Calculated properties

With ωB97M-V/C-PCM//B3LYP-D4 with no outer waters and a literature proton hydration energy, we obtain for the reaction [NbO(C2H3O2)(OH)2(H2O)2](aq) ⇌ [NbO(C2H3O2)(OH)3(H2O)]⁻(aq) + H⁺(aq) (ligand, in any protonation state: acetate) (remark: the same calculation in ωB97M-V/SMD missed its lab check) a pKa at 25 °C of 2.5.
Calculations on the reaction [As(C2O4)(OH)(H2O)](aq) ⇌ [As(C2O4)(OH)2]⁻(aq) + H⁺(aq) (ligand, in any protonation state: oxalate) with PBE0-D3(BJ)/SMD//B3LYP-D4 with 12 explicit outer waters (remark: the same calculation in ωB97M-V/SMD missed its lab check; the method's mean absolute error on like measurements is 2.2 log units) yield a pKa at 25 °C of -3.8.
With r2SCAN-D4/SMD//B3LYP-D4 with no outer waters and a literature proton hydration energy, we obtain for the reaction [Zr(H2PO4)(OH)(H2O)6]²⁺ ⇌ [Zr(HPO4)(OH)(H2O)4]⁺ + 2 H2O + H⁺ in aqueous solution (ligand, in any protonation state: phosphate) (remark: the same calculation in ωB97M-V/SMD missed its lab check; the method's mean absolute error on like measurements is 4.0 log units) a pKa at 25 °C of -4.9.
With ωB97M-V/SMD//B3LYP-D4 with 12 explicit outer waters, we obtain for the aqueous equilibrium [Bi(C6H5O2)(H2O)7]²⁺ ⇌ [Bi(C6H4O2)(H2O)3]⁺ + 4 H2O + H⁺ (ligand, in any protonation state: catecholate) (remark: this method missed its lab check; the method's mean absolute error on like measurements is 1.6 log units) a pKa at 25 °C of -1.5 and a standard Gibbs energy of reaction at 25 °C of -8.6 kJ/mol.
With ωB97M-V/SMD//B3LYP-D4 with no outer waters and a literature proton hydration energy, we obtain for the dissociation of [Cd(C2HO4)(H2O)5]⁺ into [Cd(C2O4)(H2O)4], H2O and H⁺ in water (ligand, in any protonation state: oxalate) (remark: this method missed its lab check; the method's mean absolute error on like measurements is 4.1 log units) a pKa at 25 °C of -1.1 and a standard Gibbs energy of reaction at 25 °C of -6.3 kJ/mol.
Calculations on the aqueous equilibrium [Hf(C2H3O2)2(OH)2(H2O)2] ⇌ [Hf(C2H3O2)2(OH)3(H2O)]⁻ + H⁺ (ligand, in any protonation state: acetate) with LC-ωPBE-D3(BJ)/SMD//B3LYP-D4 with no outer waters and a literature proton hydration energy (remark: the same calculation in ωB97M-V/SMD missed its lab check; the method's mean absolute error on like measurements is 4.1 log units) yield a pKa at 25 °C of 7.7.
Calculations on the reaction [WO2(C2H3O2)(OH)(H2O)2](aq) ⇌ [WO2(C2H3O2)(OH)2(H2O)]⁻(aq) + H⁺(aq) (ligand, in any protonation state: acetate) with ωB97M-V/SMD//B3LYP-D4 with no outer waters and a literature proton hydration energy (remark: this method missed its lab check; the method's mean absolute error on like measurements is 4.1 log units) yield a pKa at 25 °C of -0.8 and a standard Gibbs energy of reaction at 25 °C of -4.5 kJ/mol.
With ωB97M-V/SMD//B3LYP-D4 with 12 explicit outer waters, we obtain for the aqueous equilibrium [La(H3SiO4)(H2O)7]²⁺ ⇌ [La(H3SiO4)(OH)(H2O)6]⁺ + H⁺ (ligand, in any protonation state: silicate) (remark: this method missed its lab check; the method's mean absolute error on like measurements is 1.6 log units) a pKa at 25 °C of 9.1 and a standard Gibbs energy of reaction at 25 °C of 51.8 kJ/mol.
With LC-ωPBE-D3(BJ)/SMD//B3LYP-D4 with no outer waters and a literature proton hydration energy, we obtain for the dissociation of [La(HO2)2(H2O)5]⁺ into [La(HO2)2(OH)(H2O)3], H2O and H⁺ in water (ligand, in any protonation state: peroxide) (remark: the same calculation in ωB97M-V/SMD missed its lab check; the method's mean absolute error on like measurements is 4.1 log units) a pKa at 25 °C of 14.7.
Calculations on the proton dissociation step [Ce(C3H3O4)(H2O)7]^3+ <=> [Ce(C3H3O4)(OH)(H2O)6]^2+ + H^+ in water (ligand, in any protonation state: malonate) with LC-ωPBE-D3(BJ)/SMD//B3LYP-D4 with no outer waters and a literature proton hydration energy (remark: the same calculation in ωB97M-V/SMD missed its lab check; the method's mean absolute error on like measurements is 4.1 log units) yield a pKa at 25 °C of -6.3.
Calculations on the aqueous equilibrium [Ru(C10H13N2O8)(H2O)] ⇌ [Ru(C10H12N2O8)(H2O)]⁻ + H⁺ (ligand, in any protonation state: ethylenediaminetetraacetate) with LC-ωPBE-D3(BJ)/SMD//B3LYP-D4 with no outer waters and a literature proton hydration energy (remark: the same calculation in ωB97M-V/SMD missed its lab check; the method's mean absolute error on like measurements is 4.1 log units) yield a pKa at 25 °C of 3.1.
Calculations on the aqueous equilibrium [TaO(C3H2O4)(OH)2(H2O)]⁻ ⇌ [TaO(C3H2O4)(OH)3]²⁻ + H⁺ (ligand, in any protonation state: malonate) with ωB97M-V/SMD//B3LYP-D4 with 12 explicit outer waters (remark: this method missed its lab check; the method's mean absolute error on like measurements is 1.6 log units) yield a pKa at 25 °C of 6.1 and a standard Gibbs energy of reaction at 25 °C of 34.9 kJ/mol.